{"formula": "adsorbate-free TiN(100) paired with non-crystalline SiO2 bearing 4.1 OH per square nanometre", "case": "initial uptake of MoCl5 after the inhibitor pyridine (100 Pa; a layer with a one-molecule gap in each cell wherever it stays), 10 Pa precursor partial pressure", "xc": "transition-state theory on r2SCAN+rVV10 (no better than guessing on published processes)", "remark": "this method missed its lab check on sticking probabilities; first steps on ideal surfaces, not a film's selectivity; one patch of a glass that a learned potential made; the slab has a lower form; this approach missed its lab check on selectivity; uptake on SiO2 may be too low; uptake on TiN(100) may be too high", "log10(rate on TiN(100) / rate on SiO2) at 250 °C": 1.0, "log10(rate on TiN(100) / rate on SiO2) at 400 °C": 1.8, "log10(rate on TiN(100) / rate on SiO2) at 550 °C": 2.2}